Simulation summary

a-HfO<sub>2</sub>/a-In<sub>3</sub>GaZn<sub>2</sub>O<sub>8</sub> stack, O atom (bonded to 1 H at 0.97 Å, 2 Hf at 2.16 to 2.27 Å and 1 Zn at 2.19 Å; bonded to the added H; 1.0 Å into the amorphous HfO2 from the interface) at an O vacancy with added 2 H (charge +4; 0.7 Å into the amorphous HfO2 from the interface) in a stack; PBEsol ΔSCF on HSE06 geometries (remark: atoms' shifts narrowly missed their lab check; one small model of the interface; includes a wider rearrangement of the stack; the passivant doesn't stay bonded at the defect); core-level O 1s binding-energy shift (relative to the mean line inside the amorphous HfO2 without the defect): 1.90 eV; initial-state part of the O 1s shift (relative to the mean line inside the amorphous HfO2 without the defect): 1.25 eV; final-state (screening) part of the O 1s shift (relative to the mean line inside the amorphous HfO2 without the defect): 0.65 eV
Ga<sub>2</sub>O<sub>3</sub> (amorphous), O atom (neighbours Ga at 1.85 Å (which has 5 O), Ga at 1.87 Å (4 O), Ga at 1.95 Å (5 O); 2.57 Å from the defect) at an O vacancy holding one H (charge -1; as H on metal; the missing O was bonded to 3 Ga; nearest metals Ga at 1.7 Å, Ga at 1.7 Å, Ga at 2.0 Å, Ga at 3.3 Å and Ga at 3.3 Å); LAK ΔSCF on r²SCAN geometries (remark: not checked against measurements; a learned potential made the glass; metals trap two of the electrons; without the cell's charged background, about 0.2 eV higher per unit of positive charge); core-level O 1s binding-energy shift (relative to its element's mean in the defect-free film): -0.12 eV
Al<sub>2</sub>O<sub>3</sub>/GaN(0001), added O atom (bonded to 3 Ga at 1.91 Å; 1.2 Å into the GaN from the interface at the N face (000-1) of GaN) at an N dangling bond (backed by three Ga) with O in place of the N (charge 0; 1.2 Å into the GaN from the interface at the N face (000-1) of GaN) in a stack; HSE06 ΔSCF (remark: atoms' shifts narrowly missed their lab check; one small model of the interface; the glass has partly ordered; includes this model's interface dipole); core-level O 1s binding-energy shift (relative to the mean line inside the amorphous Al2O3 without the defect): -0.28 eV
amorphous In-Ga oxide (In:Ga = 1:1), O atom (of those within 4 Å) whose 1s level changes most at an O vacancy holding one H (charge -1; with two electrons trapped on metals); r²SCAN ΔSCF (remark: not checked against measurements; a learned potential made the glass; without the cell's charged background, about 0.2 eV higher per unit of positive charge; some sites may ionize in a larger cell; some sites aren't minima in HSE06; some sites include a lasting rearrangement of the glass; most sites are probably less stable than at charge +1); core-level O 1s binding-energy shift (relative to its element's mean in the defect-free film, mean over the 8 sites where it's bonded to 1 In and 2 Ga): -0.37 eV
amorphous oxide with a metal composition of In:Ga:Zn = 1:4:1, O atom (neighbours Ga at 1.90 Å (which has 4 O), Zn at 1.99 Å (5 O), Ga at 2.00 Å (3 O); 2.53 Å from the defect) at an O vacancy (charge 0; the missing O was bonded to 3 Ga; nearest metals Ga at 2.2 Å, Ga at 2.3 Å, Ga at 2.3 Å, Zn at 2.8 Å and Ga at 3.1 Å); r²SCAN ΔSCF (remark: not checked against measurements; a learned potential made the glass; includes a lasting rearrangement of the glass); core-level O 1s binding-energy shift (relative to its element's mean in the defect-free film): -0.63 eV
amorphous In-Ga oxide (In:Ga = 1:5), O atom (neighbours Ga at 1.84 Å (which has 4 O), In at 2.13 Å (5 O), In at 2.18 Å (6 O); 2.51 Å from the defect) at an O vacancy (charge 0; the missing O was bonded to 1 In and 2 Ga; nearest metals Ga at 1.5 Å, Ga at 1.7 Å, In at 2.2 Å, Ga at 3.5 Å and Ga at 3.6 Å); HSE06 ΔSCF on r²SCAN geometries (remark: not checked against measurements; a learned potential made the glass); core-level O 1s binding-energy shift (relative to its element's mean in the defect-free film): -0.02 eV
1L MoS<sub>2</sub> covered by amorphous HfO<sub>2</sub>, O atom (bonded to 2 Hf at 1.92 to 1.96 Å with an angle of 137°; 4.7 Å from the defect's centre; 6.5 Å into the amorphous HfO2 from the other interface) at an O vacancy (charge 0; 5.1 Å into the amorphous HfO2 from the interface) in a stack; HSE06 ΔSCF on HSE06+D3(BJ) geometries (remark: atoms' shifts narrowly missed their lab check; one small model of the interface); core-level O 1s binding-energy shift (relative to the mean line inside the amorphous HfO2 without the defect): -0.55 eV
non-crystalline In-Ga oxide of metal composition In:Ga = 2:1, O atom (neighbours Ga at 1.80 Å (which has 4 O), Ga at 1.85 Å (4 O), In at 2.24 Å (6 O); 1.92 Å from the defect) at an O vacancy (charge +2; the missing O was bonded to 3 Ga; nearest metals Ga at 2.2 Å, Ga at 2.5 Å, Ga at 2.6 Å, Ga at 2.8 Å and Ga at 3.1 Å); r²SCAN ΔSCF (remark: not checked against measurements; a learned potential made the glass; the structure isn't a minimum in HSE06; without the cell's charged background, about 0.2 eV higher per unit of positive charge); core-level O 1s binding-energy shift (relative to its element's mean in the defect-free film): 0.59 eV
a-HfO<sub>2</sub>/a-In<sub>2</sub>O<sub>3</sub> stack, O atom (bonded to 3 In at 2.02 to 2.05 Å; 3.1 Å from the defect's centre; 3.0 Å into the amorphous In2O3 from the interface) at an In vacancy with added 3 H (charge +2; 3.5 Å into the amorphous In2O3 from the interface) in a stack; HSE06 ΔSCF (remark: atoms' shifts narrowly missed their lab check; one small model of the interface; includes a wider rearrangement of the stack); core-level O 1s binding-energy shift (relative to the mean line inside the amorphous In2O3 without the defect): -0.45 eV
amorphous In-Ga-Zn oxide (In:Ga:Zn = 1:1:2), O atom (neighbours Zn at 1.96 Å (which has 3 O), Ga at 2.03 Å (3 O), In at 2.13 Å (5 O), Zn at 2.19 Å (4 O); 2.96 Å from the defect) at an O vacancy (charge 0; the missing O was bonded to 2 In, 1 Ga and 1 Zn; nearest metals Ga at 1.6 Å, In at 1.9 Å, Zn at 2.3 Å, In at 2.7 Å and Ga at 3.0 Å); HSE06 ΔSCF on r²SCAN geometries (remark: not checked against measurements; a learned potential made the glass; includes a lasting rearrangement of the glass); core-level O 1s binding-energy shift (relative to its element's mean in the defect-free film): 0.10 eV
melt-quenched amorphous InGaZnO<sub>4</sub> (quench rate 3 K/ps), O atom (neighbours Ga at 1.84 Å (which has 3 O), Ga at 1.85 Å (5 O), In at 2.24 Å (6 O); 3.25 Å from the defect) at an O vacancy holding one H (charge -1; as H on metal; the missing O was bonded to 2 Ga and 2 Zn; nearest metals Ga at 1.6 Å, Zn at 1.7 Å, Zn at 2.0 Å, Ga at 2.5 Å and Zn at 3.4 Å); HSE06 ΔSCF on r²SCAN geometries (remark: not checked against measurements; a learned potential made the glass; it may ionize in a larger cell; metals trap two of the electrons, and in HSE06 such forms are almost never as stable as charge +1; without the cell's charged background, about 0.2 eV higher per unit of positive charge); core-level O 1s binding-energy shift (relative to its element's mean in the defect-free film): -0.83 eV
α-cristobalite SiO2(101) with 4.9 single silanols per nm², O atom (in GeH3O3; bonded to H and O; accepting an H bond from O, donating an H bond to O) of the adsorbed product of the step O-GeH3* + O3 → O-GeH2(OOOH)* (earlier: Ge2H6 binds at O-H and loses GeH3 as GeH4; GeH3 = germyl), coverage 0.61 per nm²; r²SCAN ΔSCF on r²SCAN+rVV10 geometries (remark: not checked against measurements; the product may have lower forms); core-level O 1s binding-energy shift (relative to O bonded to O in gaseous O3): -2.27 eV; initial-state part of the O 1s shift (relative to O bonded to O in gaseous O3): -1.01 eV; final-state (screening) part of the O 1s shift (relative to O bonded to O in gaseous O3): -1.26 eV
alpha-alumina (R-3c), complex formed by carbon on the aluminum site and calcium on the aluminum site, charge 0, atom: O with 1 C at 1.25 Å, 1 Al at 2.13 Å and 1 Ca at 2.14 Å, 1.3 Å from the defect; PBEsol ΔSCF on r²SCAN geometries (remark: such values missed their lab check); core-level O 1s binding-energy shift (relative to the perfect crystal): 1.90 eV
amorphous HfO2 on monolayer WS2, O atom (bonded to 3 Hf at 2.09 to 2.18 Å; 1.1 Å from the defect's centre; 1.9 Å into the amorphous HfO2 from the interface) at an O vacancy (charge +2; 1.1 Å into the amorphous HfO2 from the interface) in a stack; r²SCAN ΔSCF on HSE06+D3(BJ) geometries (remark: atoms' shifts narrowly missed their lab check; one small model of the interface; atoms move off their sites; the defect has rebonded away from its first site); core-level O 1s binding-energy shift (relative to the same atom without the defect): 1.09 eV
amorphous-Al<sub>2</sub>O<sub>3</sub>/β-Ga<sub>2</sub>O<sub>3</sub>(-201) stack, O atom (bonded to 3 Al at 1.80 to 1.88 Å; 2.5 Å from the defect's centre; 1.9 Å into the amorphous Al2O3 from the interface) at an O vacancy (charge 0; 1.0 Å into the amorphous Al2O3 from the interface) in a stack; r²SCAN ΔSCF on HSE06 geometries (remark: atoms' shifts narrowly missed their lab check; one small model of the interface; the glass has partly ordered); core-level O 1s binding-energy shift (relative to the same atom without the defect): 0.06 eV
Si(001)–SiO<sub>2</sub> interface model 3, O atom (bonded to 2 Si at 1.62 to 1.63 Å with an angle of 146°; 2.3 Å from the defect's centre; 4.5 Å into the amorphous SiO2 from the interface) at an O vacancy (charge 0; 5.6 Å into the amorphous SiO2 from the interface) in a stack; HSE06 ΔSCF (remark: atoms' shifts narrowly missed their lab check; one small model of the interface); core-level O 1s binding-energy shift (relative to the mean line inside the amorphous SiO2 without the defect): -0.33 eV
amorphous Al2O3 on amorphous InGaZn4O7, O atom (bonded to 3 Al at 1.77 to 1.85 Å; 1.6 Å into the amorphous Al2O3 from the interface) in a stack; PBEsol ΔSCF on HSE06 geometries (remark: atoms' shifts narrowly missed their lab check; one small model of the interface); core-level O 1s binding-energy shift (relative to the mean line inside the amorphous Al2O3): -0.33 eV; initial-state part of the O 1s shift (relative to the mean line inside the amorphous Al2O3): -0.36 eV; final-state (screening) part of the O 1s shift (relative to the mean line inside the amorphous Al2O3): 0.03 eV
rhombohedral perovskite lanthanum aluminate, complex formed by strontium on the lanthanum site and hydrogen in an interstitial position, charge 0, atom: O with 1 H at 0.99 Å, 2 Al at 1.96 to 2.06 Å, 3 La at 2.56 to 2.96 Å and 1 Sr at 2.87 Å, 1.0 Å from the defect; HSE06 ΔSCF on r²SCAN geometries (remark: such values missed their lab check); core-level O 1s binding-energy shift (relative to the perfect crystal): 2.34 eV
hydroxylated wurtzite ZnO(0001), with 5.6 bridging OH per nm², O atom (in C3H7O; bonded to C, and to Zn of the surface; accepting 2 H bonds from O) of reacted iPrOH (split into C3H7O (on Zn) and H (on O)), coverage 0.92 per nm²; r²SCAN ΔSCF on r²SCAN+rVV10 geometries (remark: not checked against measurements; the slab has an unscreened polarization field; other products may be lower); core-level O 1s binding-energy shift (relative to O bonded to H and C in gaseous iPrOH): -4.60 eV; initial-state part of the O 1s shift (relative to O bonded to H and C in gaseous iPrOH): -2.10 eV; final-state (screening) part of the O 1s shift (relative to O bonded to H and C in gaseous iPrOH): -2.50 eV
zircon-type ZrSiO<sub>4</sub>, complex formed by nitrogen on the oxygen site and an oxygen monovacancy, charge -1, atom: O with 1 Si at 1.64 Å and 2 Zr at 2.10 to 2.31 Å, 2.5 Å from the defect; r²SCAN ΔSCF (remark: such values missed their lab check); core-level O 1s binding-energy shift (relative to the perfect crystal): -0.61 eV; initial-state part of the O 1s shift (relative to the perfect crystal): -0.47 eV; final-state (screening) part of the O 1s shift (relative to the perfect crystal): -0.14 eV
amorphous oxide with a metal composition of In:Ga:Zn = 2:1:3, O atom (neighbours Zn at 1.92 Å (which has 4 O), Zn at 2.01 Å (5 O), In at 2.03 Å (6 O), In at 2.54 Å (5 O)), defect-free, quenched sample 4; r²SCAN ΔSCF (remark: not checked against measurements; a learned potential made the glass); core-level O 1s binding-energy shift (relative to its element's mean in the defect-free film): -0.34 eV
GeO<sub>2</sub> on (001)-oriented Ge, O atom (bonded to 1 H at 0.96 Å and 1 Ge at 1.73 Å with an angle of 117°; bonded to the added H; 2.0 Å into the amorphous GeO2 from the interface) at interstitial H (charge -1; 2.6 Å into the amorphous GeO2 from the interface) in a stack; r²SCAN ΔSCF on HSE06 geometries (remark: atoms' shifts narrowly missed their lab check; one small model of the interface; atoms move off their sites; the H stays a proton, with its electrons on the stack's own atoms); core-level O 1s binding-energy shift (relative to the same atom without the defect): 0.87 eV
non-crystalline Ga-Zn oxide of metal composition Ga:Zn = 1:2, O atom (neighbours Ga at 1.89 Å (which has 3 O), Zn at 1.91 Å (4 O), Zn at 2.01 Å (4 O); 3.41 Å from the defect) at an O vacancy holding one H (charge -1; as H on metal; the missing O was bonded to 1 Ga and 3 Zn; nearest metals Ga at 1.7 Å, Zn at 1.9 Å, Zn at 2.1 Å, Zn at 2.3 Å and Ga at 3.5 Å); LAK ΔSCF on r²SCAN geometries (remark: not checked against measurements; a learned potential made the glass; metals trap two of the electrons, and in HSE06 such forms are almost never as stable as charge +1; without the cell's charged background, about 0.2 eV higher per unit of positive charge); core-level O 1s binding-energy shift (relative to its element's mean in the defect-free film): -0.77 eV
SiO<sub>2</sub> on Si<sub>0.75</sub>Ge<sub>0.25</sub>(110) pseudomorphic to Si, O atom (bonded to 2 Si at 1.64 Å with an angle of 123°; 2.7 Å from the defect's centre; 3.6 Å into the amorphous SiO2 from the interface) at a Si dangling bond (backed by three O) with added OH (charge 0; 4.5 Å into the amorphous SiO2 from the interface) in a stack; r²SCAN ΔSCF on HSE06 geometries (remark: atoms' shifts narrowly missed their lab check; one small model of the interface); core-level O 1s binding-energy shift (relative to the mean line inside the amorphous SiO2 without the defect): 0.12 eV
amorphous In-Ga-Zn oxide (In:Ga:Zn = 1:2:1), O atom (neighbours Ga at 1.85 Å (which has 4 O), Ga at 1.87 Å (4 O), Zn at 1.92 Å (3 O); 2.66 Å from the defect) at an O vacancy holding one H (charge +1; as H on metal; the missing O was bonded to 2 In, 1 Ga and 1 Zn; nearest metals Zn at 2.0 Å, In at 2.2 Å, In at 2.3 Å, Ga at 2.5 Å and In at 3.3 Å); r²SCAN ΔSCF (remark: not checked against measurements; a learned potential made the glass; without the cell's charged background, about 0.2 eV higher per unit of positive charge); core-level O 1s binding-energy shift (relative to its element's mean in the defect-free film): 0.36 eV
layer of (001)-oriented m-HfO<sub>2</sub> with an amorphous SiO<sub>2</sub> underlayer, O atom (bonded to 4 Hf at 2.13 to 2.25 Å; 3.0 Å from the defect's centre; 2.7 Å into the monoclinic HfO2 from the interface) at an O vacancy (charge 0; 3.5 Å into the monoclinic HfO2 from the interface) in a stack; PBEsol ΔSCF on HSE06 geometries (remark: atoms' shifts narrowly missed their lab check; one small model of the interface); core-level O 1s binding-energy shift (relative to the mean line inside the monoclinic HfO2 without the defect): 0.46 eV; initial-state part of the O 1s shift (relative to the mean line inside the monoclinic HfO2 without the defect): 0.41 eV; final-state (screening) part of the O 1s shift (relative to the mean line inside the monoclinic HfO2 without the defect): 0.05 eV
amorphous Ga-Zn oxide (Ga:Zn = 5:1), O atom (of a hydroxyl; neighbours Ga at 2.08 Å (which has 6 O), Zn at 2.08 Å (3 O), Ga at 2.18 Å (5 O); H at 0.997 Å; 1.0 Å from the defect) at interstitial H (charge -1; as a hydroxyl; nearest metals Zn at 2.2 Å, Ga at 2.6 Å, Ga at 2.7 Å, Ga at 2.8 Å and Ga at 2.9 Å); r²SCAN ΔSCF (remark: a learned potential made the glass; metals trap two of the electrons; includes a lasting rearrangement of the glass; without the cell's charged background, about 0.2 eV higher per unit of positive charge); core-level O 1s binding-energy shift (relative to its element's mean in the defect-free film): 0.32 eV
amorphous In-Zn oxide (In:Zn = 2:1), O atom (neighbours Zn at 2.17 Å (which has 5 O), In at 2.27 Å (5 O), In at 2.28 Å (5 O), In at 2.30 Å (5 O), In at 2.31 Å (6 O); 2.33 Å from the defect) at an O vacancy (charge 0; the missing O was bonded to 3 In; nearest metals In at 1.7 Å, In at 2.3 Å, In at 2.5 Å, In at 3.0 Å and In at 3.2 Å); HSE06 ΔSCF on r²SCAN geometries (remark: not checked against measurements; a learned potential made the glass; the structure isn't a minimum in HSE06); core-level O 1s binding-energy shift (relative to its element's mean in the defect-free film): 0.33 eV
Mo(110)/m-HfO<sub>2</sub>(010)/Mo(110) stack with 5.6 extra O atoms per nm², O atom (bonded to 1 Ti at 1.92 Å, 1 Mo at 2.01 Å and 1 Hf at 2.05 Å; bonded to the added Ti; 1.9 Å into the monoclinic HfO2(010) from the electrode's outer plane) at Ti on Hf's site (3.2 Å into the monoclinic HfO2(010) from the electrode's outer plane) in a stack; LAK ΔSCF on r²SCAN geometries (remark: atoms' shifts narrowly missed their lab check; one small model of the interface); core-level O 1s binding-energy shift (relative to the same atom without the defect): -0.01 eV
amorphous oxide with a metal composition of In:Ga:Zn = 3:2:1, O atom (neighbours Ga at 1.86 Å (which has 4 O), In at 2.24 Å (5 O), In at 2.26 Å (7 O), In at 2.32 Å (5 O)), defect-free, quenched sample 6; LAK ΔSCF on r²SCAN geometries (remark: not checked against measurements; a learned potential made the glass); core-level O 1s binding-energy shift (relative to its element's mean in the defect-free film): -0.03 eV
bare m-ZrO<sub>2</sub>(001) surface, O atom (in ClMoO2; bonded to Mo, and to Zr of the surface; O-Mo 1.78 Å, O-surface Zr 2.14 Å) of reacted MoO2Cl2 (split into ClMoO2 (on O and Zr) and Cl (on Zr)), coverage 0.93 per nm²; PBEsol ΔSCF on r²SCAN+rVV10 geometries (remark: not checked against measurements; the surface is metastable, as it has a lower form; other products may be lower); core-level O 1s binding-energy shift (relative to O bonded to Mo in gaseous MoO2Cl2): -1.67 eV
amorphous Ga-Zn oxide (Ga:Zn = 1:5), O atom (neighbours Ga at 1.84 Å (which has 4 O), Zn at 1.93 Å (4 O), Zn at 1.96 Å (4 O); 3.05 Å from the defect) at an O vacancy holding one H (charge +1; as H on metal; the missing O was bonded to 4 Zn; nearest metals Zn at 1.9 Å, Zn at 2.0 Å, Zn at 2.0 Å, Zn at 2.4 Å and Zn at 3.1 Å); HSE06 ΔSCF on r²SCAN geometries (remark: not checked against measurements; a learned potential made the glass; without the cell's charged background, about 0.2 eV higher per unit of positive charge); core-level O 1s binding-energy shift (relative to its element's mean in the defect-free film): -0.04 eV